DFT results

- RuSrSe$_3$ [Pnma, No. 62]: r2SCAN minimum optical phonon frequency ω$_{min}$ at the Γ point (imaginary modes negative) -108.9 cm⁻¹
- K2AgF3 [P-3m1]: WC minimum optical phonon frequency ω$_{min}$ at the Γ point (imaginary modes negative) 78.64 cm⁻¹
- Na2MgSnS4 [I-42m]: PBEsol minimum optical phonon frequency ω$_{min}$ at the Γ point (imaginary modes negative) 58.45 cm⁻¹, relative permittivity ε$_r$ (electronic contribution, averaged over directions) 5.377, orientationally averaged refractive index in the long-wavelength limit 2.319, extraordinary minus ordinary refractive index 0.162
- ScSbSe$_3$, sheet, ε$_{biax}$ = +1.6% in plane: LDA minimum optical phonon frequency ω$_{min}$ at the Γ point (imaginary modes negative) 59.67 cm⁻¹